DFT results

With r2SCAN+rVV10, we obtain for a free-standing (100) slab of nonpolar orthorhombic (Pbcn) Hf₀.₅Zr₀.₅O₂ with 6 cation layers (indexed on a 4.9 × 5.7 × 5.2 Å cell, Hf and Zr in alternate planes, at -3% biaxial strain, bare) (remark: not checked against measurements; the film left that phase as it relaxed, and what it became depends on the search) a mean bond length of O bound to 2 cations (at the surface) of 1.97 Å, a mean Bader charge of O bound to 2 cations (at the surface) of -1.21 e, a mean bond length of O bound to 4 cations (at the surface) of 2.26 Å and a mean Bader charge of O bound to 4 cations (at the surface) of -1.39 e.
Calculations on an unsupported 8-cation-layer (101) slab cleaved from ferroelectric o-HfO₂ (Pca21) (polar axis c, 1×2 cell, with 3 × (OH⁻ added on the positive face and H⁺ added on the negative face) per 73 Å² cell) with r2SCAN+rVV10 (remark: not checked against measurements) yield a mean bond length of O bound to 2 cations (at the polarization's positive face) of 2.05 Å, a mean Bader charge of O bound to 2 cations (at the polarization's positive face) of -1.31 e, a mean bond length of O bound to 3 cations (at the polarization's positive face) of 2.16 Å, a mean Bader charge of O bound to 3 cations (at the polarization's positive face) of -1.31 e, a mean bond length of OH bound to 2 cations (at the polarization's positive face) of 2.23 Å and a mean Bader charge of OH bound to 2 cations (at the polarization's positive face) of -0.70 e.
Calculations on an unsupported 6-cation-layer (001) slab cleaved from ferroelectric o-ZrO₂ (Pca21) (polar axis c, at -3% biaxial strain, with 1 × (OH⁻ added on the positive face and H⁺ added on the negative face) per 25 Å² cell) with r2SCAN+rVV10 (remark: not checked against measurements) yield a mean bond length of O bound to 2 cations (at the polarization's positive face) of 1.99 Å, a mean Bader charge of O bound to 2 cations (at the polarization's positive face) of -1.29 e, a mean bond length of O bound to 4 cations (at the polarization's positive face) of 2.19 Å, a mean Bader charge of O bound to 4 cations (at the polarization's positive face) of -1.36 e, a mean bond length of OH bound to 2 cations (at the polarization's positive face) of 2.22 Å and a mean Bader charge of OH bound to 2 cations (at the polarization's positive face) of -0.70 e.